Formula & Symmetry & Theory & Result \\
\hline
MgCdZn2Se4 & I-42m & r²SCAN+rVV10 & rms displacement at 298 K (Mg, c) 0.115 Å; rms displacement at 298 K (Mg, perpendicular to c) 0.121 Å; rms displacement at 298 K (Cd, c) 0.125 Å; rms displacement at 298 K (Cd, perpendicular to c) 0.130 Å; rms displacement at 298 K (Zn, c) 0.121 Å; rms displacement at 298 K (Zn, perpendicular to c) 0.121 Å \\
SrCaZnP2 & Cmc21 & r²SCAN & rms displacement at 298 K (Zn, a) 0.087 Å; rms displacement at 298 K (Zn, b) 0.101 Å; rms displacement at 298 K (Zn, c) 0.115 Å; rms displacement at 298 K (P, a) 0.080 Å; rms displacement at 298 K (P, b) 0.087 Å; rms displacement at 298 K (P, c) 0.100 Å \\